Simulation summary

Task: estimate the DFT-LDA result for Eu:ZrO2 in the antipolar Pbca phase, 6.25 cation% Eu, with compensating V_O on 1.56% of O sites (relaxed lattice parameters and positions (zero stress), one Zr30Eu2O63 SQS, no configurational averaging) (remark: not checked against measurements).
Answer: shortest cell edge in the pseudocubic setting 5.008 Å, second-longest pseudocubic lattice parameter 5.064 Å and longest edge of the pseudocubic cell 5.226 Å

Task: estimate the hybrid DFT (HSE06) result for Au on a lattice site neighboring a Na interstitial (Au_Si–Na_i) in elemental silicon-I (ground-state configuration in each charge state) (remark: the spin is unsure).
Answer: relaxation volume at charge +1, Fermi level at the top of the valence band 16.9 Å^3, relaxation volume in charge state +1 with the Fermi level at the conduction band minimum 14.1 Å^3, minimum dE_f/dε over defect orientations for biaxial tensile strain in the (001) plane, q = +1, EF at the VBM -247 meV/%, biaxial strain coefficient of the defect formation energy ((001) plane, tensile positive), highest value over all orientations, charge state +1, Fermi energy at the valence-band edge -72 meV/%, minimum ∂E_form/∂ε over orientations, uniaxial tension along [110] with lateral relaxation, charge state +1, Fermi level at Ev -148 meV/% and strain coefficient of the formation energy (tension positive) for uniaxial loading along [110] with free lateral relaxation, most positive over orientations, charge +1, Fermi level at EV -34 meV/%